Simulation summary

bare m-HfO2(001) surface, F atom (bonded to 2 Hf of the surface) of reacted F2 (split into 2 × F (on Hf)), at a coverage of 0.95/nm²
functional: r²SCAN on r²SCAN+rVV10 geometries
remark: the surface is metastable, as it has a lower form; other products may be lower
net Bader charge of the fluorine atom in the ground state: -0.74 e
q_Bader(F) with the core hole (hole charge included): 0.00 e
Bader electron gain ΔN of the adsorbate in response to core ionization (overestimates the transferred charge): 0.27